First-principles data

[harmonic transition-state theory on RPBE//rev-vdW-DF2] Al(N(CH3)2)F2* → AlF2* + N(CH3)2* on the Al-terminated D0_23-ZrAl3(110) surface: log10(k_f/s⁻¹) at 200 °C = 5.9, log10(k_f/s⁻¹) at 300 °C = 7.2, log10(k_f/s⁻¹) at 400 °C = 8.2, log10 of the reverse reaction rate per site in s⁻¹ at unit coverages and 300 °C = 6.7, log10 of the fraction of gas-phase collisions with the surface that lead to reaction at 300 °C = 0.0
[harmonic transition-state theory on optB88-vdW//rev-vdW-DF2] the reaction Mo((CH3)3CN)2(N(CH3)2)2* → Mo((CH3)3CN)(N(CH3)2)2* + (CH3)3CN* on Mo(110) precovered with 9.1 CO per nm², 1.75 nm² cell (remark: the same calculation in rev-vdW-DF2 missed its lab check on clean surfaces' barriers; the barrier may be far too high, as the path may not begin at the reactant's lowest pose; the layer rearranges into a higher form than its reference, and a lower one may exist; only an estimate, as no saddle converged; may be too fast, as any rise to the separated fragments isn't counted): log10(k_f/s⁻¹) at 200 °C = -28.4, log10(k_f/s⁻¹) at 300 °C = -21.8, log10(k_f/s⁻¹) at 400 °C = -17.2, log10 of the unblocked reaction probability per gas-surface encounter at 300 °C (no blocking by the layer) = -31.6
[harmonic transition-state theory on optB88-vdW//rev-vdW-DF2] Zn(C2H5)(acac)* → Zn(C2H5)* + acac* on Pt(111), acac: acetylacetonate (remark: the same calculation in rev-vdW-DF2 missed its lab check on barriers; a bond is so stretched that an adsorbate may be little more than its pieces; a pose with a barely broken bond is lower): log10(k_f/s⁻¹) at 200 °C = 8.6, log10(k_f/s⁻¹) at 300 °C = 9.6, log10(k_f/s⁻¹) at 400 °C = 10.4
[harmonic transition-state theory on rev-vdW-DF2] reaction C2H2* → 2 CH* on Al/Cu-terminated θ-CuAl2(101) (remark: this method missed its lab check on barriers; the saddle has no imaginary mode on a rigid slab): log10(k_f/s⁻¹) at 200 °C = -3.7, log10(k_f/s⁻¹) at 300 °C = -0.7, log10(k_f/s⁻¹) at 400 °C = 1.3, log10 of the reverse reaction rate per site in s⁻¹ at unit coverages and 300 °C = 5.6, log10 of the fraction of gas-phase collisions with the surface that lead to reaction at 300 °C = -0.7
[harmonic transition-state theory on optB88-vdW//rev-vdW-DF2] RhCl(CO)2(ads) → RhCl(CO)(ads) + CO(ads) on Zn-covered Rh(111), initial Zn coverage 15.9 atoms nm⁻², A = 1.01 nm² (remark: the same calculation in rev-vdW-DF2 missed its lab check on clean surfaces' barriers; it may split as it lands; may be too fast, as any rise to the separated fragments isn't counted): log10(k_f/s⁻¹) at 200 °C = 2.7, log10(k_f/s⁻¹) at 300 °C = 4.4, log10(k_f/s⁻¹) at 400 °C = 5.6
[harmonic transition-state theory on optB88-vdW//rev-vdW-DF2] reaction Ni(CH2CHCH2)(Cp)* → Ni(CH2CHCH)(Cp)* + H* on Ni/Si-terminated NiSi(111) precovered with 2.6 Si per nm², A = 1.16 nm² (remark: the same calculation in rev-vdW-DF2 missed its lab check on clean surfaces' barriers; may be too fast, as any rise to the separated fragments isn't counted): log10(k_f/s⁻¹) at 200 °C = 1.5, log10(k_f/s⁻¹) at 300 °C = 3.5, log10(k_f/s⁻¹) at 400 °C = 5.0
[harmonic transition-state theory on optB88-vdW//rev-vdW-DF2] surface reaction CH3_ad → CH2_ad + H_ad on Al-terminated Al3Ti(110) in the presence of 12.1 coadsorbed C per nm², A = 1.4 nm² (remark: the same calculation in rev-vdW-DF2 missed its lab check on clean surfaces' barriers; the surface itself rearranges; the layer rearranges into a lower form than its reference; the layer has a lower arrangement that the search missed; counts from the reactant's rearranged layer; the search may have missed a lower arrangement of the layer; may include a further rebuilding of the surface): log10(k_f/s⁻¹) at 200 °C = 0.7, log10(k_f/s⁻¹) at 300 °C = 2.8, log10(k_f/s⁻¹) at 400 °C = 4.2
[harmonic transition-state theory on optB88-vdW//rev-vdW-DF2] O*-assisted conversion of Ir(acac)2* to Ir(CH3C(O)CHC(CH2)O)(acac)* + OH* on Ir(100), acac: acetylacetonate (remark: the same calculation in rev-vdW-DF2 missed its lab check on barriers; the barrier may be too low, as DFT didn't follow the whole path; the barrier may be far too high, as the path may not begin at the reactant's lowest pose): base-10 logarithm of the per-site forward rate constant in s⁻¹ at 200 °C and unit coverages = -0.9, base-10 logarithm of the per-site forward rate constant in s⁻¹ at 300 °C and unit coverages = 1.2, base-10 logarithm of the per-site forward rate constant in s⁻¹ at 400 °C and unit coverages = 2.7, log10 of the reverse reaction rate per site in s⁻¹ at unit coverages and 300 °C = -3.0
[harmonic transition-state theory on optB88-vdW//rev-vdW-DF2] HCHO* dissociation to CH2* + O* on CH2CHCH2/Ru(0001) with 2.9 CH2CHCH2 species/nm², A = 1.02 nm² (remark: the same calculation in rev-vdW-DF2 missed its lab check on clean surfaces' barriers): log10(k_f/s⁻¹) at 200 °C = 5.6, log10(k_f/s⁻¹) at 300 °C = 7.0, log10(k_f/s⁻¹) at 400 °C = 8.0, log10 of the reverse reaction rate per site in s⁻¹ at unit coverages and 300 °C = -2.4
[harmonic transition-state theory on r²SCAN+rVV10//rev-vdW-DF2] reaction Ti(N(CH3)2)2Cl2* + Si* → Ti(N(CH3)2)2Cl* + SiCl* on Si/Ti-terminated Ti5Si3(0001) (remark: the same calculation in rev-vdW-DF2 missed its lab check on barriers; run without spin, with rev-vdW-DF2's change with spin added; the program warned about an electronic state; the barrier may be far too high, as the path may not begin at the reactant's lowest pose; only an estimate, as no saddle converged): base-10 logarithm of the per-site forward rate constant in s⁻¹ at 200 °C and unit coverages = 1.3, base-10 logarithm of the per-site forward rate constant in s⁻¹ at 300 °C and unit coverages = 3.4, base-10 logarithm of the per-site forward rate constant in s⁻¹ at 400 °C and unit coverages = 4.8, log10 of the reverse reaction rate per site in s⁻¹ at unit coverages and 300 °C = 4.2
[harmonic transition-state theory on optB88-vdW//rev-vdW-DF2] bond cleavage in adsorbed CH3CH2CH2CH2 yielding CH3CH2CH2CH* + H* on the Mo/Si termination of tetragonal MoSi2(110) (remark: the same calculation in rev-vdW-DF2 missed its lab check on barriers): log10(k_f/s⁻¹) at 200 °C = 6.7, log10(k_f/s⁻¹) at 300 °C = 7.8, log10(k_f/s⁻¹) at 400 °C = 8.6, log10 of the reverse reaction rate per site in s⁻¹ at unit coverages and 300 °C = 6.9
[harmonic transition-state theory on r²SCAN+rVV10//rev-vdW-DF2] surface reaction Hf(CH3)(ads) + H(ads) → Hf(ads) + CH4(ads) on Hf/N-terminated HfN(100) (remark: the same calculation in rev-vdW-DF2 missed its lab check on barriers; the saddle is only one stage's, and another may be higher; a lower minimum lies just before the saddle; DFT didn't follow the whole path): base-10 logarithm of the per-site forward rate constant in s⁻¹ at 200 °C and unit coverages = -1.0, base-10 logarithm of the per-site forward rate constant in s⁻¹ at 300 °C and unit coverages = 1.6, base-10 logarithm of the per-site forward rate constant in s⁻¹ at 400 °C and unit coverages = 3.5
[harmonic transition-state theory on rev-vdW-DF2] reaction HCl* → Cl* + H* on Ni-terminated δ-Ni2Si(100) (axes b < a < c) precovered with 3.8 SiCl per nm², A = 1.05 nm² (remark: this method missed its lab check on clean surfaces' barriers): log10(k_f/s⁻¹) at 200 °C = 12.1, log10(k_f/s⁻¹) at 300 °C = 12.1, log10(k_f/s⁻¹) at 400 °C = 12.1, log10 of the reverse reaction rate per site in s⁻¹ at unit coverages and 300 °C = 6.2
[harmonic transition-state theory on RPBE//rev-vdW-DF2] reaction Ni(tmeda)Cl2* + Al(CH3)2* → Ni(tmeda)Cl* + Al(CH3)2Cl* on Ni(111), tmeda: tetramethylethylenediamine (remark: the path may rise further; only an estimate, as no saddle converged): base-10 logarithm of the per-site forward rate constant in s⁻¹ at 200 °C and unit coverages = 12.7, base-10 logarithm of the per-site forward rate constant in s⁻¹ at 300 °C and unit coverages = 12.7, base-10 logarithm of the per-site forward rate constant in s⁻¹ at 400 °C and unit coverages = 12.7
[harmonic transition-state theory on rev-vdW-DF2] IrH(PF3)4 dissociation into IrH(PF3)3 and PF3 on the Si-terminated (011) surface of IrSi (lattice axes b < a < c) (remark: this method missed its lab check on barriers): log10(k_f/s⁻¹) at 200 °C = 10.7, log10(k_f/s⁻¹) at 300 °C = 11.1, log10(k_f/s⁻¹) at 400 °C = 11.3, log10 of the reverse reaction rate per site in s⁻¹ at unit coverages and 300 °C = -6.6, log10 of the fraction of gas-phase collisions with the surface that lead to reaction at 300 °C = -0.5
[harmonic transition-state theory on RPBE//rev-vdW-DF2] Al(CH3)2Cl* → Al(CH3)Cl* + CH3* over NiAl(110) terminated by Al and Ni, acac precoverage 2.4 nm⁻², 1.64 nm² cell, acac: acetylacetonate (remark: the saddle has no imaginary mode on a rigid slab; may be too fast, as any rise to the separated fragments isn't counted; the reactant is unbound in this method, so this means little): log10(k_f/s⁻¹) at 200 °C = 5.1, log10(k_f/s⁻¹) at 300 °C = 6.4, log10(k_f/s⁻¹) at 400 °C = 7.3
[harmonic transition-state theory on RPBE//rev-vdW-DF2] reaction AlH* → Al* + H* on Al/Cu-terminated η2-CuAl(001) (axes b < c < a): log10(k_f/s⁻¹) at 200 °C = 6.3, log10(k_f/s⁻¹) at 300 °C = 7.5, log10(k_f/s⁻¹) at 400 °C = 8.3, log10 of the reverse reaction rate per site in s⁻¹ at unit coverages and 300 °C = 8.6
[harmonic transition-state theory on rev-vdW-DF2] Si3H8* + F* → SiH3SiH2SiH2* + HF* on the Si-terminated HfSi(210) surface (b < c < a) (remark: this method missed its lab check on barriers; an adsorbate has partly split; the barrier may be too low, as DFT didn't follow the whole path): base-10 logarithm of the per-site forward rate constant in s⁻¹ at 200 °C and unit coverages = -6.4, base-10 logarithm of the per-site forward rate constant in s⁻¹ at 300 °C and unit coverages = -3.0, base-10 logarithm of the per-site forward rate constant in s⁻¹ at 400 °C and unit coverages = -0.5, log10 of the reverse reaction rate per site in s⁻¹ at unit coverages and 300 °C = 7.3
[harmonic transition-state theory on optB88-vdW//rev-vdW-DF2] C2H2* → 2 CH* on Si-terminated Mo3Si(110) with 17.7 nm⁻² of preadsorbed Si, A = 1.35 nm² (remark: the same calculation in rev-vdW-DF2 missed its lab check on clean surfaces' barriers; the surface itself rearranges; the search may have missed a lower arrangement of the layer; the barrier may be too low, as DFT didn't follow the whole path): log10(k_f/s⁻¹) at 200 °C = -0.8, log10(k_f/s⁻¹) at 300 °C = 1.6, log10(k_f/s⁻¹) at 400 °C = 3.4, log10 of the fraction of gas-phase collisions with the surface that lead to reaction at 300 °C = 0.0
[harmonic transition-state theory on r²SCAN+rVV10//rev-vdW-DF2] the reaction Co(CH2CCH2)(CO)* → Co(CO)* + CH2CCH2* on Co(0001) (remark: the same calculation in rev-vdW-DF2 missed its lab check on barriers; the saddle has no imaginary mode on a rigid slab; its magnetic state may differ from rev-vdW-DF2's): log10(k_f/s⁻¹) at 200 °C = 7.0, log10(k_f/s⁻¹) at 300 °C = 8.3, log10(k_f/s⁻¹) at 400 °C = 9.2
[harmonic transition-state theory on r²SCAN+rVV10//rev-vdW-DF2] reaction cyclo[CH2CH2CH2CH2CH]* → cyclo[CH2CH2CH2CHCH]* + H* on Si-terminated Mo5Si3(110) (remark: the same calculation in rev-vdW-DF2 missed its lab check on barriers): log10(k_f/s⁻¹) at 200 °C = 3.4, log10(k_f/s⁻¹) at 300 °C = 5.0, log10(k_f/s⁻¹) at 400 °C = 6.1, log10 of the reverse reaction rate per site in s⁻¹ at unit coverages and 300 °C = -0.9
[harmonic transition-state theory on r²SCAN+rVV10//rev-vdW-DF2] conversion of adsorbed AlH3Cl and adsorbed NiCl into adsorbed AlH2Cl and adsorbed NiHCl on Al-terminated Ni2Al3(10-11) (remark: the same calculation in rev-vdW-DF2 missed its lab check on barriers): base-10 logarithm of the per-site forward rate constant in s⁻¹ at 200 °C and unit coverages = 7.0, base-10 logarithm of the per-site forward rate constant in s⁻¹ at 300 °C and unit coverages = 8.0, base-10 logarithm of the per-site forward rate constant in s⁻¹ at 400 °C and unit coverages = 8.8, log10 of the reverse reaction rate per site in s⁻¹ at unit coverages and 300 °C = 8.1
[harmonic transition-state theory on optB88-vdW//rev-vdW-DF2] reaction TaH2Cp2* → TaHCp2* + H* on N-terminated ε-TaN(10-11) (remark: the same calculation in rev-vdW-DF2 missed its lab check on barriers; an adsorbate's ring lies on the surface, and has nearly left its metal): log10(k_f/s⁻¹) at 200 °C = 11.3, log10(k_f/s⁻¹) at 300 °C = 11.7, log10(k_f/s⁻¹) at 400 °C = 11.9, log10 of the reverse reaction rate per site in s⁻¹ at unit coverages and 300 °C = 5.6
[harmonic transition-state theory on optB88-vdW//rev-vdW-DF2] the reaction Al(CH3)2(Cp)* → Al(CH3)2* + (Cp)* on Al/Ir-terminated IrAl(110) (remark: the same calculation in rev-vdW-DF2 missed its lab check on barriers; an adsorbate's ring lies on the surface, and has nearly left its metal): log10(k_f/s⁻¹) at 200 °C = 8.3, log10(k_f/s⁻¹) at 300 °C = 9.3, log10(k_f/s⁻¹) at 400 °C = 9.9